DFT results

At the RPA@PBEsol level, WCo4Al5 (P4/mmm) (remark: doubtful: it includes the strain energy of another functional's geometry) shows an enthalpy of formation of -0.35 eV atom⁻¹.
According to DFT-PBEsol, LaAu6Si2 (P4/mmm) has a length of lattice vector a of 4.316 Å, a unit-cell edge length c of 8.764 Å, a D_calc of 14.01 g/cm^3 and an average nearest-neighbour interatomic distance of 2.644 Å.
According to DFT-r2SCAN, HfTa2TiO8 (P2/m) (at 5 GPa) has a magnetization M of 0.16 μB per atom.
According to QSGW, delafossite YCuO2 (R-3m) (-1.2% biaxial strain in the (10-10) plane) has a computed lowest direct bandgap of 5.484 eV.
According to DFT-r2SCAN, Zr3NbFe2 (P4/mmm) has a C33 of 204.8 GPa, a C44 of 64.33 GPa, a polycrystalline Poisson's ratio ν (Hill average) of 0.314, a longitudinal sound speed in the polycrystalline material of 5.512 km/s, an isotropic aggregate V_S of 2.870 km/s and a Debye temperature from elastic constants of 369.5 K.
At the TPSS level, Y2Ir2Co (Immm) (at 15 GPa) shows a density of states N(E) averaged over approximately E_F ± 0.2 eV of 0.900 states/eV per atom, a spin polarisation of the electronic states near the Fermi level of -34.75 % and a largest on-site spin moment of 1.134 Bohr magnetons.
At the SOGGA11 level, ZrTa2W8 (C2/m) shows a density of states N(E) averaged over approximately E_F ± 0.4 eV of 0.526 states/eV per atom.
According to r2SCAN+SOC, Ti3Sn (Pm-3m) (-1.6% biaxial strain in the (001) plane) (remark: doubtful: the average over energy may be far from the value at the Fermi level itself, and can even change the other way) has a density of states N(E) averaged over approximately E_F ± 0.2 eV of 1.211 states/eV per atom.
According to DFT-r2SCAN, TiZr3Co4 (Pmmm) has a volume of 15.1 A^3/atom.
At the PET-OMat-S (machine-learned potential) level, CaYLi2Ga2 (P-3m1) shows an enthalpy of formation of -0.35 eV atom⁻¹.
According to TPSS, wolframite-type InTaO4 (+2.25% shear strain between [100] and [010]) has a computed lowest direct bandgap of 3.996 eV.
At the DFT-HSE06 level, SiC (P-4m2) (+1% biaxial strain in the (001) plane, other dimensions held) shows a computed band gap of 0.00 eV. Experimentally, unstrained SiC (phase not stated) has a band gap of 3.0 eV (indirect).
At the DFT-PBEsol level, ScMnPt2 (P4/mmm) (-1.2% biaxial strain in the (001) plane) shows a relative change in the (001) interplanar spacing of 1.153 %.
According to DFT-r2SCAN, Cs2TlBiCl6 (Fm-3m) has a polycrystalline Poisson's ratio ν (Hill average) of 0.386.
At the DFT-PBEsol level, rhodochrosite (MnCO3) (R-3c) (+2% uniaxial strain along [0001]) shows a computed band gap of 2.15 eV.
According to optB86b-vdW+U, SrMnAlIn2 (P4/mmm) (remark: not the ground state; doubtful) has a density of states N(E) averaged over approximately E_F ± 0.2 eV of 0.355 states/eV per atom.